Simulation summary

## P substituting for Rh at the Σ3 (112)[1-10] symmetric tilt grain boundary in CsCl-type RhAl, substituting on the most open Rh site, one solute atom per 0.87 nm²
r2SCAN results
remark: not checked against measurements
segregation energy from a substitutional site in bulk RhAl (negative if bound): -0.78 eV